First-principles data

Q: What does HSE06 give for an adatom of O on free-standing monolayer 1T-SnS2 (remark: the same atoms are lower as another defect; such sites, shapes and spins missed their lab check)?
A: The total spin magnetization for charge state 0 is 0.0 μB, the d_min(O–S) in charge state 0 is 1.57 angstrom, the height of the O atom above the outermost atomic plane (q = 0) is 0.28 angstrom and the atomic charge of O by Bader partitioning, total charge 0 is -1.25 e.

Task: estimate the harmonic transition-state theory on optB88-vdW//rev-vdW-DF2 result for the reaction Ru(CH3NC(CH3)NCH2)(Me-amd)(CO)2* → Ru(Me-amd)(CO)2* + CH3NC(CH3)NCH2* on Ru(0001) (Me-amd: N,N'-dimethylacetamidinate) (remark: the same calculation in rev-vdW-DF2 missed its lab check on barriers; the barrier may be far too high, as the path may not begin at the reactant's lowest pose; no saddle, as the path falls straight to the products).
Answer: 200 °C forward rate constant, log10(k/s⁻¹) 9.6, 300 °C forward rate constant, log10(k/s⁻¹) 10.1, 400 °C forward rate constant, log10(k/s⁻¹) 10.5 and log₁₀(k_−1/s⁻¹), reverse step, per site with θ = 1 for each reacting adsorbate, T = 300 °C 4.2

Q: What does RPBE ΔSCF on r2SCAN+rVV10 geometries give for a Cl atom (in ClSi; bonded to Si) of the adsorbed product of the step SiH2Cl2 → SiH2Cl* + Cl* on adsorbate-free W (110) facet (surface concentration Γ = 0.88 nm⁻²) (remark: its lab check passed, but had no case like this; the product may have lower forms)?
A: The Cl 2p3/2 XPS peak position on a Fermi-referenced binding-energy scale calibrated with one measured line is 199.44 eV.

Q: What does optB88-vdW//rev-vdW-DF2 give for the reaction Mo(N(CH3)2)4* + O* → Mo(CH3NCH2)(N(CH3)2)3* + OH* on Mo(110) precovered with 4.6 O per nm² (surface cell area 1.75 nm²) (remark: the same calculation in rev-vdW-DF2 missed its lab check on clean surfaces' barriers)?
A: The barrier height from the separately adsorbed reactants is 1.32 eV.